First-principles data

trigonal InAl3As3Sb (P3m1), (11-20) facet, thickness t = 10.4 Å; N12-SX; E_vac − E_VBM 5.18 eV
orthorhombic In2AlN2As (Imm2), (100) facet, thickness t = 9.2 Å; SOGGA; E_vac − E_VBM 5.04 eV
Ca2AgAuAs2, (11-20) thin film, ~9 Å thick; BEEF-vdW; E_vac − E_VBM 4.27 eV
monoclinic Sc4BBr3Cl2 (C2/m), (010) facet, thickness t = 3.6 Å; DFT (PBEsol); E_vac − E_VBM 3.08 eV
orthorhombic Ag2TeS (Cmc21), (110) facet, thickness t = 4.1 Å; optB86b-vdW; E_vac − E_VBM 5.50 eV
rhombohedral KPF6 (R-3), (11-20) facet, thickness t = 3.7 Å; vdW-DF-cx; E_vac − E_VBM 8.69 eV
Na2H6PtO6 (P-3), sheet, 2 layers; vdW-DF-cx; E_vac − E_VBM 4.78 eV
rhombohedral Mg2STe (R3m), (11-20) facet, thickness t = 8.5 Å; DFT (PBEsol); E_vac − E_VBM 5.75 eV
rhombohedral BaBiO3 (R-3), (11-20) surface, 6.2 Å film; DFT (PBEsol); E_vac − E_VBM 5.29 eV
tetragonal Zn5S2SeTe2 (I-4m2), (100) facet, thickness t = 6.1 Å; HISS; E_vac − E_VBM 5.81 eV
monoclinic CaYAgS3 (P21/m), (100) facet, thickness t = 21.9 Å; DFT (LDA); E_vac − E_VBM 5.63 eV
tetragonal Hg3ZnTe4 (I-42m), (100) facet, thickness t = 16.0 Å; DFT (r2SCAN); E_vac − E_VBM 5.30 eV
thenardite-type Cd2SiO4, (001) facet, thickness t = 5.9 Å; DFT (r2SCAN); E_vac − E_VBM 7.02 eV
tetragonal GaAl4As4Sb (I-4m2), (100) facet, thickness t = 4.1 Å; hybrid DFT (HSE06); E_vac − E_VBM 5.49 eV
ZrF4 (Ccce), sheet, 3 layers; rVV10; E_vac − E_VBM 10.00 eV
monoclinic FeF2 (C2/m), (110) facet, thickness t = 6.5 Å; HISS (remark: not the ground state; doubtful: this k-mesh is coarse for a metal); E_vac − E_VBM 6.56 eV
hexagonal Y2CS (P63/mmc), (11-20) facet, thickness t = 7.3 Å; DFT (r2SCAN); E_vac − E_VBM 3.30 eV
monoclinic SrAg2Te2 (C2/c), (001) facet, thickness t = 10.1 Å; DFT (LDA); E_vac − E_VBM 4.81 eV
monoclinic Nb2Mo2S3Se5 (Cm), 2D slab, layer count 1; rVV10 (remark: doubtful); E_vac − E_VBM 5.80 eV
Zr2TiSe6, 2D slab; DFT (r2SCAN); E_vac − E_VBM 5.81 eV
tetragonal In5P2As3 (I-4m2), (100) facet, thickness t = 6.4 Å; DFT (r2SCAN); E_vac − E_VBM 5.19 eV
FrSeO2F (P21/m), (010) surface, 9.9 Å film; DFT (r2SCAN); E_vac − E_VBM 6.76 eV
rock-salt SrS (Fm-3m), (001) surface, 9.0 Å film; DFT (PBEsol); E_vac − E_VBM 4.55 eV
tetragonal Cs2PbF2Cl2 (I4/mmm), (100) facet, thickness t = 4.9 Å; DFT (r2SCAN); E_vac − E_VBM 5.80 eV
CdS (P42/mnm), (001) surface, 10.4 Å film; DFT (LDA); E_vac − E_VBM 6.05 eV; vs expt.: CdS (P63mc): ionisation energy 7.21 eV
orthorhombic CsBeF3 (P212121), (001) facet, thickness t = 12.9 Å; DFT (r2SCAN); E_vac − E_VBM 7.57 eV
trigonal Ga2Al2NP3 (P3m1), (11-20) facet, thickness t = 3.7 Å; HSE12; E_vac − E_VBM 6.54 eV
tetragonal Gd2O2Te (I4/mmm), (101) facet, thickness t = 11.2 Å; EV93; E_vac − E_VBM 2.31 eV
monoclinic BaSn2Te3 (C2/c), (001) facet, thickness t = 8.7 Å; DFT (LDA); E_vac − E_VBM 4.38 eV
GaNbO4 (Pnc2), (010) surface, 7.0 Å film; DFT (r2SCAN); E_vac − E_VBM 9.19 eV
BaAg2HfSe4 (I222), (001) surface, 12.8 Å film; DFT (r2SCAN); E_vac − E_VBM 5.22 eV
CsK2AsO4 (I-42m), (100) surface, 12.7 Å film; hybrid DFT (HSE06); E_vac − E_VBM 6.08 eV